First-principles data

## PbAs4Se7 in P-3m1, trigonal
r2SCAN+rVV10 results
conduction-band effective mass: 0.17 m_e

## Ta5WV4 in P4/mmm
MACE-MPA-0 (machine-learned potential) results
single-crystal elastic constant C44: 33.76 GPa
Poisson's ratio (Voigt–Reuss–Hill average): 0.383
aggregate compressional wave velocity V_P: 4.417 km s⁻¹
shear sound speed (polycrystalline): 1.923 km s⁻¹
Debye temperature from elastic wave velocities: 256.4 K

## 4H-SnS2 in P63mc, at 8 GPa
LDA results
absorption edge at α = 10 μm⁻¹: 1.980 eV
reflectance at 589 nm: 41.50 %
index of refraction n for 589 nm light: 4.495
extinction coefficient κ (λ = 589 nm): 0.732
index of refraction n for 193 nm light: 1.876
extinction coefficient κ (λ = 193 nm): 2.773
observed: SnS2 (P-3m1) at ambient pressure: refractive index = 2.16 (along c)

## Mg2ZnHgTe4 in Amm2
HSE06 results
theoretical band gap E_g: 1.55 eV

## TiNi5 in Cmmm, orthorhombic
HSE06 results
mean atomic volume: 11.1 Å3/atom

## Ba2HfBiO6 in P-1, triclinic
MACE-MPA-0 (machine-learned potential) results
remark: doubtful
lowest zone-center optical phonon frequency (negative if imaginary): 32.87 cm-1

## Ti2Sn2S5Se3 in P3m1
PET-OMat-S+D3(BJ) (machine-learned potential) results
remark: without LO-TO splitting
highest Γ-point phonon frequency: 364 cm-1

## cubic Mn3Ga in Fm-3m, cubic, at 1.5 GPa
r2SCAN results
remark: doubtful: the cell isn't fully relaxed
mean atomic volume: 12.4 Å3/atom

## AuPt5 in C2/m, monoclinic, at 16 GPa
LDA results
DOS near E_F (about ±0.2 eV): 1.425 states/eV per atom

## Na2Se in Pn-3m, on the lattice of Ag2Se
PBEsol results
conduction-band effective mass: 0.24 m_e

## Ta2TiSiC4 in P3m1
r2SCAN results
single-crystal elastic constant C33: 260.2 GPa
single-crystal elastic constant C44: 61.88 GPa
Poisson's ratio (Voigt–Reuss–Hill average): 0.345
aggregate compressional wave velocity V_P: 6.135 km s⁻¹
shear sound speed (polycrystalline): 2.982 km s⁻¹
Debye temperature from elastic wave velocities: 425.6 K

## MoSiC2 in P-4m2, tetragonal, at 7.5 GPa
r2SCAN results
volume change: -3.240 %